With r2SCAN meta-GGA, we obtain for LaMgNiAgIn2 [Cmcm] a calculated bandgap of 0.0 eV.
Calculations on Br3GeLi [P6_3, #173] with r2SCAN, of the electrons alone, at long wavelengths yield a linear birefringence of 0.051 and an index of refraction (n) of 2.120.